Computed values

GGA-PBEsol run on In2GaAlN4 (Cm), under biaxial strain of +2.4% in the (001) plane, other dimensions fixed finished: mean nearest-neighbor separation = 2.006 Å, shortest N–neighbor distance in the first coordination shell = 1.899 Å, longest center-to-vertex distance in the N coordination polyhedron = 2.216 Å
DFT-LDA run on Ni3Ga (Fm-3m) finished: average volume per atom = 11 Å^3/atom